Calculated properties

| Formula | Space group | System | Theory | z_max − z_min of the non-H nuclei in the slab [Å] | Shortest distance between non-H atoms [Å] |
|---|---|---|---|---|---|
| hexagonal diamond Sn | P6_3/mmc | (10-10) facet, H-passivated thin film, t = 11.9 Å | DFT (PBEsol) | 9.181 | 2.805 |
| orthorhombic SnGeSi4 | Imm2 | (010) facet, H-passivated thin film, t = 8.0 Å | DFT (PBEsol) | 6.137 | 2.343 |
| diamond-cubic Ge | - | (111) facet, H-passivated thin film, t = 6.7 Å | DFT (PBE) | 4.038 | 2.471 |
| diamond cubic Si | Fd-3m | (110) surface, 11.6 Å film, hydrogen-capped | DFT (PBE) | 9.631 | 2.356 |
| rhombohedral SnSi3 | R3m | (11-20) facet, H-passivated thin film, t = 6.1 Å | DFT (PBEsol) | 4.224 | 2.347 |
| SnGe | R-3m | (11-20) surface, 8.8 Å film, hydrogen-capped | DFT (PBE) | 6.877 | 2.511 |
| SiGe | R-3m | (0001) surface, 6.5 Å film, hydrogen-capped | DFT (PBE) | 3.906 | 2.356 |
| hexagonal Ge3Si | P6_3mc | (10-10) facet, H-passivated thin film, t = 10.3 Å | DFT (PBEsol) | 9.132 | 2.397 |